Within harmonic transition-state theory on optB88-vdW//rev-vdW-DF2, the reaction ring-C6* → chain-C6* on Al/Ir-terminated IrAl(110) (chain-C6: a chain of bare carbon atoms, ring-C6: a ring of bare carbon atoms) (remark: the same calculation in rev-vdW-DF2 missed its lab check on barriers) is found to have a log10 kf(200 °C) in s⁻¹ of 7.2, a log10 kf(300 °C) in s⁻¹ of 8.3, a log10 kf(400 °C) in s⁻¹ of 9.1 and a decadic logarithm of the backward rate coefficient in s⁻¹ at 300 °C of -1.2. The etch step (*O)3Si(CH3) + HF(g) + H2O(g) → (*O)3SiF + CH4(g) + H2O(g) (HF replacing CH3, with H2O as the proton's relay) on a-SiO2 surface at a coverage of 4.1 Si-CH3 nm⁻² (reaction site: Si, initial bonds to O: 1.61, 1.64 and 1.66 Å, to C: 1.84 Å, bond broken: 1.84 Å, cell area: 1.45 nm²) was studied in HSE06-D3(BJ)//r2SCAN+rVV10 (remark: r2SCAN+rVV10 missed its lab check on barriers; a lower path may exist; may include the release of crowding strain; one patch of a glass that a learned potential made; one site of one small amorphous model), where its intrinsic activation barrier (referenced to the adsorbed reactants) equals 2.52 eV, its E(TS) − E(separated reactants) equals 1.62 eV and its E(TS) − E(adsorbed products) equals 3.67 eV. The reaction Ru(EtCp)2 → Ru(EtCp)* + EtCp* (Ru(EtCp)2 = bis(ethylcyclopentadienyl)ruthenium) at a full inhibitor layer of 1-octanethiol (bound by OctSH → C8H17S* + ½ H2; 6.1 per nm²) on clean Cu(111) surface (simulation cell cross-section 1.48 nm²) was studied in optB88-vdW//r2SCAN+rVV10 (remark: not checked against measurements; from a constrained structure, not a true saddle; the inhibitors move aside, over an unknown barrier), where its apparent barrier (transition state vs. separated reactants) equals 12.39 eV, its ΔE‡ (from the adsorbed state) equals 13.05 eV and its change in transition-state energy due to the inhibitor (inhibited − uninhibited, most favorable site on each) equals 12.62 eV. Within HSE06 ΔSCF, an Al atom (bonded to 4 N at 1.90 Å; 1.0 Å into the Al0.25Ga0.75N from the interface at the N face (000-1) of GaN) in a stack of pseudomorphic Al0.25Ga0.75N layer on a GaN(0001) substrate (remark: atoms' shifts narrowly missed their lab check; one small model of the interface; the alloy is an ordered stand-in; the frozen core made Al's shifts 12% off in test molecules) is found to have an aluminum 2p binding energy minus its average over the interior of the Al0.25Ga0.75N of -0.02 eV. O3 adsorbed on amorphous HfO2 with 6.7 OH per nm² (coverage 0.84 per nm², intact) was studied in RPBE-D3//r2SCAN+rVV10 (remark: not checked against measurements; the gap nearly closes, so it's sensitive to the cell and method; one small patch, and a learned potential made the glass), where its electronic adsorption energy ΔE_ads, exothermic negative equals -0.39 eV. Within RPBE ΔSCF on r2SCAN+rVV10 geometries, an N atom (in C6H18HfN3; bonded to 2 C and Hf, and to Ti of the surface; one of 2 alike) of the adsorbed product of the step Hf(NMe2)4 → Hf(NMe2)3* + NMe2* on clean (100) surface of TiN (coverage 0.86 × 10¹⁴ cm⁻²) (remark: its lab check passed, but had no case like this; the program warned about the relaxation's electronic state; the product may have lower forms; the hole is probably overscreened in this small cell) is found to have a BE(N 1s) relative to the Fermi edge with single-line experimental calibration of 399.28 eV and a nitrogen 1s core-electron binding energy shift (ΔCEBE) from the same level in the substrate of 2.06 eV. the gas-phase dissociative ionization e⁻ + MoCp2Cl2 → MoCp2Cl + Cl⁺ + 2 e⁻ was studied in B2GP-PLYP-D3(BJ)//ωB97X-D3(BJ) (remark: not checked against measurements), where its minimum energy thermochemically required for the reaction at 0 K equals 15.96 eV. An O atom (bonded to 3 In and 1 Zn; 2.92 Å from the defect) at an O vacancy (charge 0; the missing O was bonded to 2 In and 2 Zn; nearest metals In at 1.4 Å, Zn at 2.0 Å, Zn at 2.0 Å, Zn at 3.3 Å and Ga at 3.3 Å) in InGaZnO4 (amorphous, quench rate = 270 K/ps) was studied in r²SCAN (remark: not checked against measurements; a learned potential made the glass; the structure isn't a minimum in HSE06; includes a lasting rearrangement of the glass; with the core hole its sign may differ), where its O 1s BE shift (initial state only) vs. mean O BE of the defect-free film equals -0.14 eV and its O 1s BE shift (initial state only, same atom, defective minus pristine) equals -0.08 eV. The reaction Ru(EtCp)2 → C14H17Ru* + H* (by C-H scission; Ru(EtCp)2 = bis(ethylcyclopentadienyl)ruthenium) at a full inhibitor layer of hexamethyldisilazane (bound by SiMe3(NHSiMe3) → Si2C6H18N* + ½ H2; 1.9 per nm²), less one molecule per cell, on clean Ru(0001) surface (simulation cell cross-section 1.57 nm²) was studied in r2SCAN+rVV10 (remark: not checked against measurements; other bonds change too), where its ΔEr for forming the adsorbed products from the non-interacting reactants equals -1.97 eV. Within PBEsol, rutile TiO2 with 1 Ti replaced by Mg and 2 by Ta in a supercell of 8 formula units (minimum-energy arrangement among those tried, cell and ions relaxed to zero stress, Imm2, a ≤ b along the undistorted rutile axes) (remark: not checked against measurements; functionals disagree on how polar it is; the cell is polar, so this may be a frozen ferroelectric's response; undoped rutile TiO2 comes out much too soft; includes local shifts around the defects) is found to have an ionic polarisation using formal charges of 9.2 μC/cm². Within r2SCAN with semicore states, an O atom (bonded to 1 Ga and 2 Zn at 1.80 to 2.02 Å) in amorphous Ga-Zn oxide (Ga:Zn = 1:2) (defect-free, quenched sample 2) (remark: such values missed their lab check; a learned potential made the glass) is found to have a nuclear quadrupole coupling constant C_Q of ¹⁷O of 5.02 MHz. A B-on-Ge substitution (B_Ge) in α-quartz GeO2 (charge +1, spin 1, about C1 symmetry, nucleus: O with 1 B at 1.44 Å and 1 Ge at 1.81 Å, 2.41 Å from the atom with the most spin) was studied in r2SCAN on HSE06 geometries (remark: a lower, rearranged state exists), where its net unpaired spin inside the atomic Voronoi polyhedron equals 0.452 electrons. BN(ads) on IrSi(011) (b < a < c setting) with outermost Si layer was studied in optB88-vdW//rev-vdW-DF2 (remark: the same calculation in rev-vdW-DF2 missed its lab check), where its formation energy (gas-phase references: BH3, NH3, H2) equals -0.79 eV. Within ωB97M-V/SMD//B3LYP-D4, water-induced Ga–As bond scission in aqueous Ga(OH)2(H2O)-AsH2 (a molecular model of GaAs) (extra explicit H2O: 3, medium: pure water, reaction: hydrolysis) (remark: this method missed its lab check; the change with temperature is unreliable; rough, as its top isn't a saddle; the metal has fewer neighbors than in many solids, so may react far more easily than its film; the metal may hold too few waters; ωB97M-V's barriers on metals are below measured ones) is found to have a Gibbs free energy barrier at 80 °C (largest rise from the reactants or any preceding minimum) of 98.0 kJ/mol, a base-10 logarithm of the per-bond Eyring rate (s⁻¹) in neat water at 80 °C of -1.6, a Gibbs free energy barrier at 160 °C (largest rise from the reactants or any preceding minimum) of 109.8 kJ/mol and a base-10 logarithm of the per-bond Eyring rate (s⁻¹) in neat water at 160 °C of -0.3. Zr2Ni7 (C2/m) (r2SCAN structure, axes a < c < b) was studied in PBEsol, where its average Fermi velocity equals 2.70 ×10⁵ m/s. the polar Pca2₁ phase of HfO2 with 6.25 cat.% Ti (biaxially strained (+2%) (001) film, one Hf30Ti2O64 special quasi-random supercell, monodomain state, direction 1 the long axis and direction 3 the polar axis, with P measured from fluorite) was studied in LDA (remark: not checked against measurements), where its second-order elastic constant C11 equals 254 GPa, its second-order elastic constant C22 equals 368 GPa, its second-order elastic constant C33 equals 354 GPa, its second-order elastic constant C23 equals 104 GPa, its second-order elastic constant C13 equals 66 GPa and its second-order elastic constant C12 equals 68 GPa. Within r²SCAN, the (21-34) twin plane in WC-type WC (remark: not checked against measurements) is found to have a Griffith work of fracture to the crystal's plain, relaxed surfaces of 4.77 J/m^2 and a bulk work of separation W_sep for the same planes as the GB of 8.89 J/m^2. HCl-induced Si–Si bond scission in the silicon model cluster Si(SiH3)F2–SiH3 in the aqueous phase (microsolvated by 3 additional H2O, c(preassociated etchant) = 1 mol/L, associative path) was studied in ωB97M-V/C-PCM//B3LYP-D4 (remark: this method missed its lab check; the change with temperature is unreliable), where its per-bond log10 TST rate (rate in s⁻¹) for 1 M preassociated etchant at T = 80 °C equals -6.7. Within HSE06 ΔSCF on r2SCAN+rVV10 geometries, an O atom (in CH3O3S; bonded to S, and to 3 Mg of the surface) of the adsorbed product of the step OH* + MeSO3H → O3SMe* + H2O on hydroxylated MgO(111), with 13.1 bridging OH per nm² (coverage 1.09 per nm²) (remark: not checked against measurements; the product may have lower forms) is found to have a ΔBE(O 1s) relative to gas-phase MeSO3H (O bonded to S) of -2.98 eV. Within HSE06, normal O site near the interface of an amorphous SiO2 film on amorphous InGaZnO4 (6.4 Å into the amorphous InGaZnO4 from interface 1, total charge +1, reaction: O-H → H on another O, sought towards the channel's middle) (remark: one path at one site in one model; not checked against measurements) is found to have a reverse barrier of 0.31 eV. One H2O molecule in amorphous phase of Ta2O5 (lowest-energy interstitial site of one cell, centre 2.19 Å from the nearest pristine host atom, shortest contact with the host H···O 2.04 Å) was studied in r2SCAN+rVV10 (remark: not checked against measurements; a learned potential made the glass; for the intact gas, which may also react with the glass), where its solution energy E_sol (gas-phase reference, negative = bound) equals -0.84 eV and its zero-point energy (ZPE) contribution to the energy of solution equals 0.13 eV. The reaction Si-H* + Zr(NMe2)4 → Si-Zr(NMe2)3* + HNMe2 (ligand exchange on a hydrogen-ended surface) on Si(100)-(2×1), with one H on each dimer atom (1.18 nm² cell) was studied in r2SCAN+rVV10 (remark: not checked against measurements), where its binding energy before reaction (negative if bound) equals -0.67 eV, its reaction energy from separated reactants to separated products equals -0.23 eV, its reaction energy excluding product desorption (separated reactants to adsorbed products) equals -0.75 eV and its desorption energy of the volatile product equals 0.52 eV. Within harmonic transition-state theory on RPBE//rev-vdW-DF2, the decomposition of surface-bound CH2F2 to surface-bound CHF2 and hydrogen adatom on Rh(111) (remark: the reactant is unbound in this method, so this means little) is found to have a log10 kf(200 °C) in s⁻¹ of 3.8, a log10 kf(300 °C) in s⁻¹ of 5.2 and a log10 kf(400 °C) in s⁻¹ of 6.2. Within scalar-relativistic r2SCAN, the Al–Pb pair (neutral atoms, isolated) (for the lowest-energy unrestricted determinant found) is found to have a 2M_S at R = 0.25 Å of 1, a 2M_S at R = 0.3 Å of 1, a 2M_S at R = 0.35 Å of 1, a 2M_S at R = 0.4 Å of 1, a 2M_S at R = 0.45 Å of 1 and a 2M_S at R = 0.5 Å of 1. tetragonal NiLaPO (P4/nmm, tetragonal) (r2SCAN-relaxed structure) was studied in r2SCAN + Boltzmann transport with a constant mean free path (remark: this method missed its lab check; the bands' parts of the mean Hall coefficient nearly cancel, so unequal scattering could change even its sign; so anisotropic that a polycrystal's value can lie far from the mean; numerically unsure, as it hardly conducts in one direction), where its nH(295 K) from the magnitude of the mean Hall coefficient equals 25.2 ×10²² cm⁻³. HCHO_ads on iridium (111) was studied in detailed balance with unit sticking on optB88-vdW//rev-vdW-DF2 (remark: the same calculation in rev-vdW-DF2 missed its lab check on binding energies; some starts fell apart, so it may be short-lived), where its log10(kd/s⁻¹) for desorption at 200 °C equals 7.5, its log10(kd/s⁻¹) for desorption at 300 °C equals 9.2 and its log10(kd/s⁻¹) for desorption at 400 °C equals 10.4. The reaction Al-O + H2O → Al-OH + H-O of one molecule with one Al-O bond in amorphous phase of Al3O3N (at one 1.77 Å bond picked for a low product, with the attacked Al bonded to 3 O and 1 N, and the leaving O to 3 Al at angles of 92° and 134° to the bond, before the molecule comes) was studied in r2SCAN+rVV10 (remark: a learned potential made the glass), where its Bader charge on Al at the site of attack equals 2.46 e and its QTAIM charge of the leaving O atom equals -1.66 e. Within RPBE ΔSCF on r2SCAN+rVV10 geometries, an O atom (in C5MoO5; bonded to C, and to Ru of the surface; one of 2 alike) of reacted Mo(CO)6 (split into C5MoO5 (on Al and Ru) and CO (on Al and Ru)) on bare RuAl(110) (coverage 1.00 per nm²) (remark: not checked against measurements; other products may be lower) is found to have a core-level shift (CLS) of O 1s, after addition of the surface's pre-adsorption work function, with respect to O bound to C in the free hexacarbonylmolybdenum(0) molecule of -4.18 eV. an isolated pair of neutral Zn and I atoms (lowest electronic state found, relative to the separate atoms) was studied in scalar-relativistic Hartree-Fock (remark: not checked against measurements), where its two-body interaction energy at 0.3 Å separation equals 9613.6 eV, its two-body interaction energy at 0.35 Å separation equals 6474.0 eV, its two-body interaction energy at 0.4 Å separation equals 4565.4 eV, its two-body interaction energy at 0.45 Å separation equals 3227.0 eV, its two-body interaction energy at 0.5 Å separation equals 2305.2 eV and its two-body interaction energy at 0.6 Å separation equals 1272.9 eV. Within r2SCAN+rVV10, a KNbO3(001) thin-film capacitor (polar tetragonal P4mm phase) with VN(001) electrodes at zero bias (short circuit) (17 cation planes thick, ending in NbO2, rock-salt VN strained to fit the film, abrupt single-domain model, at the interface that the polarization points away from) (remark: not checked against measurements) is found to have a distance along the interface normal from the film's last cations to the 1st electrode layer of 2.35 Å, a buckling of the first electrode layer of 0.19 Å, an areal charge density σ of the nearer electrode half from Bader analysis of 1.45 e/nm², an average Bader charge per O atom in the film's outermost O layer of -1.24 e and a furthest extent of the film's oxygen beyond its last cation layer towards the electrode of 0.26 Å. Slip by 1/2[110] on the (001) plane in cubic Pd (Fm-3m, cubic) was studied in LDA on r2SCAN geometries (remark: not checked against measurements), where its γus (normal relaxation only) equals 866 mJ/m². Within r2SCAN-D4//ωB97X-D3(BJ), the gas-phase ion-pair formation e⁻ + Si(NMe2)2(OiPr) → Si(NMe2)(OiPr)⁺ + NMe2⁻ + e⁻ (remark: not checked against measurements) is found to have a minimum energy thermochemically required for the reaction at 0 K of 9.10 eV.